Simulation summary

β-Ga2O3 (C2/m) with substitutional Pb_Ga at a concentration of 3.2×10²¹ cm⁻³ (8.33% of Ga sites) (charge-neutral periodic doping, site bonded to 6 oxygen atoms, cell fixed to the undoped r2SCAN lattice, dopant site symmetry m, no spin-orbit interaction) was studied in TASK on r2SCAN geometries (remark: not checked against measurements; its carriers are neither clearly free nor bound), where its calculated mean energy of the majority-spin Pb s level in the gap above the valence band edge equals 2.47 eV, its calculated minimum energy of the majority-spin Pb s impurity band in the band gap, measured from the valence-band edge equals 2.04 eV, its calculated E_top(Pb s, majority spin, in gap) − E_VBM equals 2.64 eV, its occupancy of the majority-spin Pb s-like gap state equals 99 % and its Pb site projection of the spin-majority Pb s-derived gap state equals 39 %.